Calculated properties

Calculations on an individual Zn adatom at the Al(111) B-step with triangular microfacets with RPBE (remark: the same calculation in r2SCAN+rVV10 missed its lab check on metal adatoms) yield an adsorption energy of the adatom attached to the step from the lower terrace, free-atom reference (negative = bound) of -0.761 eV.

With r2SCAN+rVV10, we obtain for a single Ni adatom at a B step (with a triangular microfacet) of Au(111) (remark: this method missed its lab check on metal adatoms; the adatom is metastable, as it's lower once it enters or rearranges the surface) an adsorption energy of the adatom attached to the step from the lower terrace, free-atom reference (negative = bound) of -3.755 eV.

With RPBE, we obtain for a single Zr adatom at an A step (with a square microfacet) of Os(0001) (remark: the same calculation in r2SCAN+rVV10 missed its lab check on metal adatoms) an adsorption energy of the adatom attached to the step from the lower terrace, free-atom reference (negative = bound) of -7.782 eV.

Calculations on an individual Ru adatom at the Ag(111) B-step with triangular microfacets with GGA-PBEsol (remark: the same calculation in r2SCAN+rVV10 missed its lab check on metal adatoms; the adatom is metastable, as it's lower once it enters or rearranges the surface) yield an adsorption energy of the adatom attached to the step from the lower terrace, free-atom reference (negative = bound) of -4.148 eV.

With GGA-PBEsol, we obtain for a single Ti atom adsorbed at a close-packed step of Ta(110) (remark: the same calculation in r2SCAN+rVV10 missed its lab check on metal adatoms; functionals disagree on its spin) an adsorption energy of the adatom attached to the step from the lower terrace, free-atom reference (negative = bound) of -6.175 eV.

With GGA-PBEsol, we obtain for an individual Ta adatom at the Hf(0001) B-step with triangular microfacets (remark: the same calculation in r2SCAN+rVV10 missed its lab check on metal adatoms; the adatom is metastable, as it's lower once it enters or rearranges the surface) an adsorption energy of the adatom attached to the step from the lower terrace, free-atom reference (negative = bound) of -7.720 eV.